Computed values

- a-TiSi₂O₆, one H2 molecule, transition state, bottleneck of one cell, ring atoms: 3 Ti, 3 Si and 6 O, center to nearest atom of unperturbed glass: 2.16 Å, shortest contact: 2.19 Å for H–O: r2SCAN+rVV10 (remark: a learned potential made the glass) sum of the net Bader charges of the molecule's atoms -0.01 e, intramolecular bond distance 0.738 Å, largest atomic displacement u_max (glass atoms only) 0.28 Å, strain energy E_strain of the host glass 0.13 eV
- organosilicate glass (SiCOH) with CH3/Si = 2/3 (Si₂₇C₁₈O₄₅H₅₄ model), one CO2 molecule, at the transition state in the bottleneck of one simulation cell, centered 1.95 Å from the nearest atom of the unperturbed glass, shortest contact O···H 2.27 Å: r2SCAN+rVV10 (remark: the glass is a bond-switching model) sum of the net Bader charges of the molecule's atoms -0.03 e, largest bond distance within the molecule 1.169 Å, largest atomic displacement u_max (glass atoms only) 1.07 Å, strain energy E_strain of the host glass 0.12 eV
- borophosphosilicate glass with three B and two P to 14 Si (modelled as Si28B6P4O75), one CO2 molecule, at one cell's lowest site, centred 2.88 Å from the nearest atom of the undisturbed glass, closest contact O to B 2.71 Å, at rest: r2SCAN+rVV10 (remark: the glass is a bond-switching model) sum of the net Bader charges of the molecule's atoms -0.01 e, largest bond distance within the molecule 1.170 Å, largest atomic displacement u_max (glass atoms only) 0.18 Å, strain energy E_strain of the host glass 0.06 eV
- hydrogenated amorphous silicon carbonitride (SiCN:H) with 21% H (modelled as Si46N32C26H28), one CO molecule, at one cell's lowest site, centred 2.3 Å from the nearest atom of the undisturbed glass, closest contact O to H 2.40 Å, at rest: r2SCAN+rVV10 (remark: the glass is a bond-switching model; bonds of the glass change; for the intact gas, which may also react with the glass; counted from a lower form of the glass) sum of the net Bader charges of the molecule's atoms -0.04 e, intramolecular bond distance 1.140 Å, largest atomic displacement u_max (glass atoms only) 0.58 Å, strain energy E_strain of the host glass 0.01 eV
- organosilicate glass (SiCOH) with CH2 as a quarter of its bridges (modelled as Si32C16O48H32), one NH3 molecule, at one cell's bottleneck, in a ring of 9 Si, 3 C and 6 O atoms, centred 2.07 Å from the nearest atom of the undisturbed glass, closest contact H to O 1.94 Å, at the transition state: r2SCAN+rVV10 (remark: the glass is a bond-switching model) sum of the net Bader charges of the molecule's atoms 0.02 e, largest bond distance within the molecule 1.017 Å, largest atomic displacement u_max (glass atoms only) 0.94 Å, strain energy E_strain of the host glass 0.49 eV
- amorphous Si₂₈B₂₄N₅₄C₈H₁₀ cell representing SiBCN with 8 at.% H, one CO2 molecule, most favorable site in one cell, center to nearest glass atom 2.78 Å before insertion, shortest contact after insertion 2.41 Å for O–H, no thermal motion: r2SCAN+rVV10 (remark: the glass is a bond-switching model; for the intact gas, which may also react with the glass) sum of the net Bader charges of the molecule's atoms -0.03 e, largest bond distance within the molecule 1.171 Å, largest atomic displacement u_max (glass atoms only) 0.10 Å, strain energy E_strain of the host glass 0.01 eV
- Si₃₆F₈O₆₈ model of FSG (SiOF) containing 7 atom % F, one triplet O2 molecule, at the transition state in the bottleneck of one simulation cell, centered 2.51 Å from the nearest atom of the unperturbed glass, shortest contact O···F 2.64 Å: r2SCAN+rVV10 (remark: the glass is a bond-switching model; the search can miss sites where the gas takes an electron or reacts) sum of the net Bader charges of the molecule's atoms -0.02 e, guest-to-free-molecule spin moment ratio 0.99, intramolecular bond distance 1.224 Å, largest atomic displacement u_max (glass atoms only) 0.52 Å, strain energy E_strain of the host glass 0.08 eV
- amorphous SiO2 with one OH group to six Si (modelled as Si36O75H6), one triplet O2 molecule, at one cell's bottleneck, in a ring of 7 Si and 7 O atoms, centred 2.12 Å from the nearest atom of the undisturbed glass, closest contact O to H 2.20 Å, at the transition state: r2SCAN+rVV10 (remark: the glass is a bond-switching model; the search can miss sites where the gas takes an electron or reacts) sum of the net Bader charges of the molecule's atoms -0.06 e, guest-to-free-molecule spin moment ratio 0.98, intramolecular bond distance 1.230 Å, largest atomic displacement u_max (glass atoms only) 0.39 Å, strain energy E_strain of the host glass 0.35 eV
- glassy SiO₂ of low density, one HCl molecule, saddle point at a single cell's diffusion bottleneck, in an Si10O10 ring, centered 2.72 Å from the closest atom of the guest-free glass, closest contact d(H–O) = 2.35 Å: r2SCAN+rVV10 (remark: the glass is a bond-switching model) sum of the net Bader charges of the molecule's atoms 0.00 e, intramolecular bond distance 1.280 Å, largest atomic displacement u_max (glass atoms only) 0.38 Å, strain energy E_strain of the host glass 0.07 eV
- a-SiC:H with 42 at.% H (modeled as Si₄₀C₄₄H₆₀), one CO molecule, most favorable site in one cell, center to nearest glass atom 2.3 Å before insertion, shortest contact after insertion 2.46 Å for C–H, no thermal motion: r2SCAN+rVV10 (remark: the glass is a bond-switching model; for the intact gas, which may also react with the glass) sum of the net Bader charges of the molecule's atoms -0.06 e, intramolecular bond distance 1.140 Å, largest atomic displacement u_max (glass atoms only) 0.29 Å, strain energy E_strain of the host glass 0.05 eV
- phosphorus-doped oxide (PSG) with 1 P per 8 Si (Si₃₂P₄O₇₄ cell), one HF molecule, transition state, bottleneck of one cell, ring atoms: 7 Si, 2 P and 9 O, center to nearest atom of unperturbed glass: 2.3 Å, shortest contact: 1.70 Å for H–O: r2SCAN+rVV10 (remark: the glass is a bond-switching model) sum of the net Bader charges of the molecule's atoms -0.04 e, intramolecular bond distance 0.946 Å, largest atomic displacement u_max (glass atoms only) 0.31 Å, strain energy E_strain of the host glass 0.16 eV
- a-HfSiO₄, one triplet O2 molecule, at rest in the lowest-energy site of one cell, centered 3.04 Å from the nearest atom of the pristine glass, shortest O–O contact 2.94 Å: r2SCAN+rVV10 (remark: a learned potential made the glass; the search can miss sites where the gas takes an electron or reacts) sum of the net Bader charges of the molecule's atoms -0.02 e, guest-to-free-molecule spin moment ratio 0.99, intramolecular bond distance 1.224 Å, largest atomic displacement u_max (glass atoms only) 0.03 Å, strain energy E_strain of the host glass 0.00 eV
- amorphous SiOC (9 at.% C, no H, modeled as Si₄₂C₁₀O₆₄), one CO2 molecule, most favorable site in one cell, center to nearest glass atom 2.91 Å before insertion, shortest contact after insertion 2.93 Å for C–O, no thermal motion: r2SCAN+rVV10 (remark: the glass is a bond-switching model; for the intact gas, which may also react with the glass) sum of the net Bader charges of the molecule's atoms -0.02 e, largest bond distance within the molecule 1.172 Å, largest atomic displacement u_max (glass atoms only) 0.02 Å, strain energy E_strain of the host glass 0.01 eV
- a-Al₂O₃, one H2 molecule, most favorable site in one cell, center to nearest glass atom 2.46 Å before insertion, shortest contact after insertion 2.15 Å for H–O, no thermal motion: r2SCAN+rVV10 (remark: a learned potential made the glass) sum of the net Bader charges of the molecule's atoms -0.02 e, intramolecular bond distance 0.756 Å, largest atomic displacement u_max (glass atoms only) 0.07 Å, strain energy E_strain of the host glass 0.03 eV
- a-Si₄O₅N₂, one CO2 molecule, most favorable site in one cell, center to nearest glass atom 2.72 Å before insertion, shortest contact after insertion 2.74 Å for C–O, no thermal motion: r2SCAN+rVV10 (remark: a learned potential made the glass; for the intact gas, which may also react with the glass) sum of the net Bader charges of the molecule's atoms -0.03 e, largest bond distance within the molecule 1.172 Å, largest atomic displacement u_max (glass atoms only) 0.06 Å, strain energy E_strain of the host glass 0.02 eV
- amorphous hydrogenated carbon (a-C:H) containing 36 at.% hydrogen (C₉₆H₅₄ model), one NO molecule, most favorable site in one cell, center to nearest glass atom 2.57 Å before insertion, shortest contact after insertion 2.45 Å for O–H, no thermal motion: r2SCAN+rVV10 (remark: the glass is a bond-switching model; the search can miss sites where the gas takes an electron or reacts) sum of the net Bader charges of the molecule's atoms -0.13 e, guest-to-free-molecule spin moment ratio 1, intramolecular bond distance 1.177 Å, largest atomic displacement u_max (glass atoms only) 0.02 Å, strain energy E_strain of the host glass 0.00 eV
- H₁₂Si₁₀₈ model of a-Si:H with 10% H, one HCl molecule, most favorable site in one cell, center to nearest glass atom 2.52 Å before insertion, shortest contact after insertion 2.49 Å for H–Si, no thermal motion: r2SCAN+rVV10 (remark: a learned potential made the glass; for the intact gas, which may also react with the glass) sum of the net Bader charges of the molecule's atoms -0.08 e, intramolecular bond distance 1.317 Å, largest atomic displacement u_max (glass atoms only) 0.40 Å, strain energy E_strain of the host glass 0.07 eV
- amorphous Si₄₀O₄₀N₁₈C₁₀H₁₄ cell representing SiOCN with 11 at.% H, one H2 molecule, at rest in the lowest-energy site of one cell, centered 2.63 Å from the nearest atom of the pristine glass, shortest H–H contact 2.58 Å: r2SCAN+rVV10 (remark: the glass is a bond-switching model) sum of the net Bader charges of the molecule's atoms 0.00 e, intramolecular bond distance 0.747 Å, largest atomic displacement u_max (glass atoms only) 0.05 Å, strain energy E_strain of the host glass 0.00 eV
- OSG network (SiCOH) of composition Si₂₂C₂₂O₃₃H₆₆ with as many CH3 groups as silicon atoms, one CO molecule, most favorable site in one cell, center to nearest glass atom 2.7 Å before insertion, shortest contact after insertion 2.52 Å for O–H, no thermal motion: r2SCAN+rVV10 (remark: the glass is a bond-switching model) sum of the net Bader charges of the molecule's atoms -0.01 e, intramolecular bond distance 1.137 Å, largest atomic displacement u_max (glass atoms only) 0.31 Å, strain energy E_strain of the host glass 0.02 eV